formula, space group, case, theory, result
Ca2N2F, C2/c, -, optB86b-vdW, DOS near EF (about ±0.2 eV) 0.286 states/eV per atom
MgAuAl4, C2/m, -, HISS+SOC, DOS near EF (about ±0.2 eV) 0.272 states/eV per atom
YNi2In4, I4/mmm, -, DFT-PBEsol, DOS near EF (about ±0.2 eV) 0.635 states/eV per atom; Hill-averaged shear modulus GH 21.88 GPa; polycrystalline Young's modulus (Hill) 60.74 GPa; C11 123.1 GPa; C12 97.86 GPa; C13 54.04 GPa
La4Al2O, I4/mmm, -, hybrid DFT (HSE06), DOS near EF (about ±0.2 eV) 0.512 states/eV per atom; Hill-averaged shear modulus GH 26.29 GPa; polycrystalline Young's modulus (Hill) 68.15 GPa; C11 116.5 GPa; C12 38.06 GPa; C13 33.55 GPa
RuPt2Al4, R-3m, -2% axial strain in the [0001] direction, DFT (LDA), DOS near EF (about ±0.2 eV) 0.277 states/eV per atom
Ga3AlN3Sb, Cm, -2.4% (001) biaxial strain, DFT-PBEsol, DOS near EF (about ±0.2 eV) 0.069 states/eV per atom; strain energy 8.563 meV atom⁻¹; mean in-plane stress σ∥ (positive = tensile) -4.012 GPa
MgCd3O4, I4/mmm, -, DFT-PBEsol, DOS near EF (about ±0.2 eV) 0.102 states/eV per atom
IrO2, P42/mnm, -2% uniaxial strain along [110], DFT-PBEsol, "DOS near EF (about ±0.2 eV) 0.464 states/eV per atom; isotropically averaged Drude plasma energy 3.939 eV; ⟨ρλ⟩ (orientational average) 11.98 10⁻¹⁶ Ω m²; strain energy 6.422 meV atom⁻¹; σ (uniaxial, tension positive) -10.08 GPa"
Co2HfSi2, I4/mmm, sheared by +2.4% between the [100] and [001] axes, LDA (VWN), DOS near EF (about ±0.2 eV) 0.524 states/eV per atom
AgTaW2Mo4, P4/mmm, -, rSCAN, DOS near EF (about ±0.2 eV) 0.660 states/eV per atom
LaYAuZn, F-43m, -, SOGGA, DOS near EF (about ±0.2 eV) 0.863 states/eV per atom; mean Fermi speed 3.984 10⁵ m/s; Hill-averaged shear modulus GH 24.59 GPa; polycrystalline Young's modulus (Hill) 66.23 GPa; C11 95.86 GPa; C12 59.97 GPa
MgZn2WAs4, I-42m, -, DFT (r2SCAN), DOS near EF (about ±0.2 eV) 0.073 states/eV per atom
YZnIn2, P4/mmm, -, hybrid DFT (HSE06), DOS near EF (about ±0.2 eV) 0.243 states/eV per atom; mean Fermi speed 10.21 10⁵ m/s
V5Ru, Cmmm, "(100)-plane biaxial strain: +1.5%, cell clamped out of plane", optB88-vdW, DOS near EF (about ±0.2 eV) 1.014 states/eV per atom
Ta3WSi2, Fmm2, -, r2SCAN+SOC, DOS near EF (about ±0.2 eV) 0.636 states/eV per atom
Zr2Ti3VO2, Imm2, -2.4% axial strain in the [010] direction, DFT (r2SCAN), "DOS near EF (about ±0.2 eV) 0.587 states/eV per atom; strain energy 6.600 meV atom⁻¹; σ (uniaxial, tension positive) -5.990 GPa"
V2TiSiC4, P3m1, -, MS-PBEl, DOS near EF (about ±0.2 eV) 0.446 states/eV per atom
molybdenum diarsenide, C2/m, initial structure: C2, hybrid DFT (HSE06), DOS near EF (about ±0.2 eV) 0.207 states/eV per atom
WRe2S5Te, P3m1, -, r2SCAN+D3(BJ), DOS near EF (about ±0.2 eV) 0.394 states/eV per atom; spin polarization near the Fermi level 21.01 %; highest spin magnetic moment among all atomic sites 0.601 μ_B
beta-MoGe2, I4/mmm, +3% shear strain between [001] and [100], DFT (r2SCAN), DOS near EF (about ±0.2 eV) 0.162 states/eV per atom; mean Fermi speed 4.261 10⁵ m/s; strain energy 6.884 meV atom⁻¹; shear stress 4.825 GPa
Mg2NiCu, Fm-3m, -, DFT (LDA), DOS near EF (about ±0.2 eV) 0.401 states/eV per atom; mean Fermi speed 8.169 10⁵ m/s
LaHfP2, R-3m, -, DFT-PBEsol, DOS near EF (about ±0.2 eV) 0.367 states/eV per atom; mean Fermi speed 6.485 10⁵ m/s; Hill-averaged shear modulus GH 65.27 GPa; polycrystalline Young's modulus (Hill) 163.8 GPa; C11 187.3 GPa; C12 53.55 GPa
PdIn2, Fm-3m, -, hybrid DFT (HSE06), DOS near EF (about ±0.2 eV) 0.320 states/eV per atom; mean Fermi speed 13.90 10⁵ m/s
LaScCu2, Fm-3m, -, TPSS, DOS near EF (about ±0.2 eV) 0.948 states/eV per atom